First-principles data

NaCaLuH6 (P-6), O_i^0, 54-atom host supercell | MS0 | calculated largest energy gap near the Fermi level: 3.795 eV | calculated HOMO-LUMO gap: 3.795 eV